First-principles data

SrNiSb (P-6m2) was studied in phonons alone in r2SCAN, at 300 K, where its mean free path of electrons at 300 K in r2SCAN equals 7.8 nm.

CeNPRu (#129) was studied in phonons alone in r2SCAN, at 300 K, where its mean free path of electrons at 300 K in r2SCAN equals 7.3 nm.

Within phonons alone in r2SCAN, at 300 K, strontium indium germanide (Sr$_4$InGe$_3$) (#25) is found to have a mean free path of electrons at 300 K in r2SCAN of 13.1 nm.

Ba$_2$Pt intermetallic (#164) was studied in phonons alone in r2SCAN, at 300 K, where its mean free path of electrons at 300 K in r2SCAN equals 18.6 nm.